With r²SCAN+rVV10, we obtain for the (111) surface of TlHgAsS3 [Cmce] (ending in S (out of TlS) over Hg, S, As (out of AsS), S (out of AsS), As (out of AsS), S, Hg, S (out of AsS), Tl, Tl (out of TlS) and S, from the bulk band edges) an ionization potential (IP) of 6.02 eV.
With r²SCAN+U, we obtain for the (110) surface of Ba2FeTaO6 [Fm-3m] (ending in half a plane of O over Ba2FeTaO2, from the bulk band edges) an ionization potential (IP) of 6.43 eV.
With r2SCAN, we obtain for NaCN phase III(111) (outermost layer C, subsurface Na, from the bulk band edges) an ionization potential (IP) of 7.11 eV.
With r2SCAN, we obtain for olivine-type Mg₂SiSe₄(121) (outermost layer Se, subsurface 2 Se, from the bulk band edges) an ionization potential (IP) of 6.37 eV.
With r2SCAN, we obtain for O5 Ru1 Sr2(001) [Pnma, orthorhombic] (outermost layer Sr, subsurface O, from the bulk band edges) an ionization potential (IP) of 3.46 eV.
With HSE06, we obtain for the (010) surface of C9H11Cd2NO13 [P-1] (ending in half a plane of H2O2 over H, from the bulk band edges) an ionization potential (IP) of 8.09 eV.
Calculations on 2H-AgGaO₂(10-10) (outermost layer AgO₂, subsurface 2 Ga, from the bulk band edges) with r2SCAN yield an ionization potential (IP) of 5.86 eV.
Calculations on the (100) surface of Sr2ScAlSe5 [Cmc21] (ending in Sr2ScAlSe5 over Sr2ScAlSe5, from the bulk band edges) with HSE06 yield an ionization potential (IP) of 5.46 eV.
Calculations on Cd1 K6 O4(10-10) [P6₃mc, hexagonal] (outermost layer K, subsurface 2 K, from the bulk band edges) with HSE06 yield an ionization potential (IP) of 2.60 eV.
With HSE06, we obtain for the (101) surface of Cs2CrO4 [Pnma] (ending in O over O, from the bulk band edges) an ionization potential (IP) of 7.34 eV.
With r²SCAN+rVV10, we obtain for As1 Ba2 N1 Zn1(10-1) [P2₁/m, monoclinic] (outermost layer As, subsurface Ba, from the bulk band edges) an ionization potential (IP) of 3.12 eV.
With r2SCAN, we obtain for Bi1 In1 Pd2 Ti2(101) [I-42d, tetragonal] (outermost layer TiBi, subsurface Pd and TiIn, from the bulk band edges) an ionization potential (IP) of 4.24 eV.
With r²SCAN+rVV10, we obtain for Br13 Cu4 Rb3 Tm2(100) [Pn-3, cubic] (outermost layer Br (out of Rb₃Br₅), subsurface 2 Cu, from the bulk band edges) (remark: 4f levels left out) an ionization potential (IP) of 5.68 eV.
Calculations on the (100) surface of LuRu3O9 [P21/m] (ending in 2 O (out of 3 O) over 2 Ru, O, O (out of 3 O) and 2 O, from the bulk band edges) with r2SCAN yield an ionization potential (IP) of 5.82 eV.
Calculations on Se5 Sn1(001) [C2/m, monoclinic] (outermost layer Se, subsurface Se and Se, from the bulk band edges) with HSE06 yield an ionization potential (IP) of 5.81 eV.
With HSE06, we obtain for the (0001) surface of rucklidgeite (PbBi₂Te₄) (outermost layer Te, subsurface Bi, from the bulk band edges) an ionization potential (IP) of 5.24 eV.
With HSE06, we obtain for Al1 K6 Na3 Sb4(10-12) [P6₃/mmc, hexagonal] (outermost layer a half layer of K, subsurface Sb, from the bulk band edges) an ionization potential (IP) of 3.00 eV.
Calculations on K1 Na1 Nb1 O5 Pr1(001) [P4/nmm, tetragonal] (outermost layer a half layer of K, subsurface O, from the bulk band edges) with HSE06 (remark: 4f levels left out) yield an ionization potential (IP) of 5.14 eV.
With HSE06, we obtain for Cl4 Mg1 Na2(111) [Pbam, orthorhombic] (outermost layer 2 Cl, subsurface Na, from the bulk band edges) an ionization potential (IP) of 8.07 eV.
Calculations on K3 P1(10-10) [P6₃/mmc, hexagonal] (outermost layer a half layer of K, subsurface K₂P, from the bulk band edges) with HSE06 yield an ionization potential (IP) of 2.20 eV.
With HSE06, we obtain for Co1 F6 Ru1(01-12) [R-3, rhombohedral] (outermost layer a half layer of F, subsurface 2 F, CoRu, 2 F, 2 F and 2 F, from the bulk band edges) an ionization potential (IP) of 8.67 eV.
Calculations on the (100) surface of Zn2MnPd2O8 [C2/m] (ending in Zn over 4 O, from the bulk band edges) with HSE06 yield an ionization potential (IP) of 7.77 eV.
Calculations on Ca1 F10 Ti2(001) [C2, monoclinic] (outermost layer a half layer of F, subsurface F and TiF, from the bulk band edges) with r2SCAN yield an ionization potential (IP) of 10.49 eV.
Calculations on Ag1 In1 O7 P2(11-1) [P2₁/c, monoclinic] (outermost layer 2 O (out of 5 O), subsurface O (out of PO₂), P, Ag, Ag, O, PO (out of PO₂), 3 O (out of 5 O) and O, from the bulk band edges) with HSE06 yield an ionization potential (IP) of 9.20 eV.